DFT results

With HSE06 on r²SCAN geometries, we obtain for an H atom (of a hydroxyl; nearest O at 0.970 and 2.13 Å; its O has Zn at 2.12 Å (which has 4 O), In at 2.25 Å (5 O), In at 2.40 Å (6 O)) at interstitial H (charge +1; as a hydroxyl; nearest metals In at 2.8 Å, Zn at 2.9 Å, In at 3.0 Å, Zn at 3.0 Å and In at 3.1 Å) in InGaZnO$_{4}$ (amorphous, low density, 5.24 g/cm³) (remark: such values missed their lab check, which had only other elements; a learned potential made the glass; includes a lasting rearrangement of the glass) a NQCC C_Q for ²H of 0.285 MHz and a quadrupolar asymmetry of 0.01.